Task: estimate the PBEsol + SOC + Landauer transport result for C impurity at the bcc W Σ5 (310)[001] symmetric tilt GB (interstitial, 3.15 solute atoms per nm²) (remark: the same calculation in r2SCAN missed its lab check on pure metals' clean boundaries; the solute changed the boundary's structure; may not be converged).
Answer: solute-induced increase in specific grain boundary resistance 0.34 fΩ m², RA product 1.58 fΩ m², mean electron reflectivity 56.1 % and Landauer conductance per unit cross-sectional area 0.3541 ×10¹⁵ S/m²

Q: What does PBEsol + SOC + Landauer transport give for O interstitial at the asymmetric Σ75 (3 -4 0)/(2 -11 10) grain boundary in fcc Ir (misorientation 52.2°) (site ranked 120 of 132 from the most stable by a learned potential, 0.9 solute atoms per nm²) (remark: the same calculation in r2SCAN missed its lab check on pure metals' clean boundaries)?
A: The solute-induced increase in specific grain boundary resistance is 0.052 fΩ m², the RA product is 0.664 fΩ m², the ⟨R⟩ for electrons impinging from the (3 -4 0) grain is 56.5 %, the ⟨R⟩ for electrons impinging from the (2 -11 10) grain is 55.9 % and the Landauer conductance per unit cross-sectional area is 0.8471 ×10¹⁵ S/m².

Q: What does LDA + Landauer transport give for Mn-decorated Σ27 (115)[1-10] STGB in face-centered cubic Cu (substituting for Cu, 1.0 solute atoms per nm²) (remark: the same calculation in r2SCAN missed its lab check on pure metals' clean boundaries; may depend on the cell's size; what a magnetic solute adds depends strongly on the functional; may not be converged; the boundary changed form in its last relaxation)?
A: The solute-induced increase in specific grain boundary resistance is 0.043 fΩ m², the RA product is 0.162 fΩ m², the mean electron reflectivity is 15.5 % and the Landauer conductance per unit cross-sectional area is 0.9575 ×10¹⁵ S/m².

Q: What does LAK + Landauer transport give for substitutional Ta on Ru sites at the Σ3 (111)[1-10] STGB in CsCl-structured RuAl (6.49 solute atoms per nm²) (remark: the same calculation in r2SCAN missed its lab check on pure metals' clean boundaries; may not be converged)?
A: The solute-induced increase in specific grain boundary resistance is 2.76 fΩ m², the RA product is 4.29 fΩ m², the mean electron reflectivity is 85.6 % and the Landauer conductance per unit cross-sectional area is 0.1997 ×10¹⁵ S/m².